DFT results

When In3GaN4 (P-43m) is calculated with PET-MAD-S 1.6 (machine-learned potential), the bulk modulus K is 149 GPa.
When intermetallic MgIn2Sn (#65) is calculated with PBEsol, the bulk modulus K is 46 GPa.
We ran PBE on MoO3 (molybdenum oxide) (#191) and found that its bulk modulus K is 161 GPa.
When Si4GeC3 (#215) is calculated with PBE, the bulk modulus K is 153 GPa.
We ran MACE-MPA-0 (machine-learned potential) on Pd3RuPt2Si3 (palladium ruthenium platinum silicide) (#38) and found that its bulk modulus K is 193 GPa.
When L10 CuNi (P4/mmm) is calculated with MEAM (force field), the bulk modulus K is 165 GPa.
When Hf2ZrS2Se4 (#8) is calculated with MACE-MPA-0+D3(BJ) (machine-learned potential), the bulk modulus K is 36 GPa.
We ran MACE-MPA-0 (machine-learned potential) on Mg2GeSiN4 (#7) and found that its bulk modulus K is 156 GPa.